DFT results

At the r2SCAN+rVV10 level, an O atom (bonded to C and Al) of intact adsorbed Al(OMe)3 on hydroxylated α-cristobalite SiO2(101) (single silanols, 4.9 OH/nm²) (coverage 0.61 per nm²) shows an interatomic distance between bonded O and C atoms of 1.40 Å, an interatomic distance between bonded O and Al atoms of 1.69 Å and a height above the topmost non-hydrogen atom of the adsorbate-free surface of 2.8 Å.